DFT results

We ran optPBE-vdW on tantalum vanadium nitride (Ta3VN2) (#156) and found that its DOS within ~0.2 eV of EF is 0.525 states/eV per atom.